First-principles data

When MgNiP (magnesium nickel phosphide) (P-6m2, no. 187) is calculated with DFT (r2SCAN), the mean density of states in a window of roughly ±0.2 eV centred on EF is 0.381 states/eV per atom and the average Fermi velocity is 7.271 10⁵ m/s.